Calculations on the aqueous equilibrium [MoO3(HPO4)]²⁻ + H3PO4 + H2O ⇌ [MoO2(HPO4)(H2PO4)(OH)(H2O)]²⁻ (ligand, in any protonation state: phosphate) with PBE0-D3(BJ)/SMD//B3LYP-D4 with 12 explicit outer waters (remark: not checked against measurements, and ωB97M-V/SMD's mean absolute error on binding constants is 2.5 log units) yield a log10 of the equilibrium constant at 25 °C of -3.2.
With ωB97M-V/SMD//B3LYP-D4 with 12 explicit outer waters, we obtain for the aqueous equilibrium [ReO3(OH)(H2O)] + C2H2O4 ⇌ [ReO3(C2HO4)(H2O)2] (ligand, in any protonation state: oxalate) (remark: not checked against measurements, and ωB97M-V/SMD's mean absolute error on binding constants is 2.5 log units; a species may have a lower form) a log10 of the equilibrium constant at 25 °C of -1.0 and a standard Gibbs energy of reaction at 25 °C of 5.6 kJ/mol.